Simulation summary

According to PBEsol, MnNi<sub>4</sub>Ge<sub>6</sub> [I-42m] has a net magnetization of 0.35 μ_B/atom. At the HISS level, the (110) surface plane of Rh<sub>4</sub>Co [I4/m] (slab thickness = 12.5 Å) shows a net magnetization of 1.53 μ_B/atom. At the PBEsol level, the (10-10) surface plane of Sc<sub>2</sub>Co<sub>3</sub>Si [P6<sub>3</sub>/mmc] (slab thickness = 8.6 Å) shows a net magnetization of 0.09 μ_B/atom. At the PBEsol level, the (110) surface plane of beta-cobalt metal (slab thickness = 11.0 Å) shows a net magnetization of 1.66 μ_B/atom. At the r2SCAN level, the (110) surface of Rb2IrO2F4 [C2/m] (5.2 Å film) shows a net magnetization of 0.11 μ_B/atom. According to r2SCAN, MnFe<sub>3</sub>Ni [Fmm2] has a net magnetization of 2.31 μ_B/atom. According to vdW-DF2, the (101) surface of Co3PdNi2 [P4/mmm] (7.3 Å film) has a net magnetization of 1.18 μ_B/atom. At the GAM level, Fe<sub>6</sub>CoNi [P4/mmm] shows a net magnetization of 2.37 μ_B/atom.